Calculated properties

α-gallium nitride, nearest-neighbor V_N–Fe_Ga pair, charge 0, spin 2, about Cs symmetry, nucleus: Ga with 4 N at 1.92 to 1.96 Å, 3.16 Å from the atom with the most spin, mean of 4 alike by DD-PBE0 on HSE06 geometries -> ⁶⁹Ga quadrupole coupling constant -7.66 MHz, spin density integrated over the atom's Voronoi cell 0.009 electrons
InGaZnO₄ (IGZO) in No. 10, nearest-neighbor Hᵢ–Li_Zn pair, Ga and Zn ordered in rows, charge +1, spin 1/2, about C1 symmetry, nucleus: Ga with 5 O at 1.85 to 2.10 Å, 1.98 Å from the atom with the most spin by PBEsol on HSE06 geometries -> ⁶⁹Ga quadrupole coupling constant 15.9 MHz, spin density integrated over the atom's Voronoi cell -0.005 electrons
β-gallium oxide in No. 12, nearest-neighbor V_O–C_O pair, charge +1, spin 1/2, on the O site with 3 Ga at a mean 1.91 Å and the O site with 4 Ga at a mean 2.01 Å, about Cs symmetry, nucleus: Ga with 4 O at 1.79 to 2.04 Å, part of the defect, 4.96 Å from the atom with the most spin by HSE06 (remark: this charge is never the stable one) -> ⁶⁹Ga quadrupole coupling constant 61.8 MHz, η_Q 0.03, spin density integrated over the atom's Voronoi cell 0.000 electrons